Li2BaSiSe4 (I-42m): calculated and measured properties

### Density
| source | value | notes |
|---|---|---|
| lab | 4.16 g/cm³ | tetragonal, calculated from X-ray cell |
| HSE | 4.093 g/cm³ | calculated |
| r2SCAN+rVV10 | 4.14 g/cm³ | calculated |
| r²SCAN | 4.06 g/cm³ | calculated |
| HSEsol | 4.22 g/cm³ | calculated |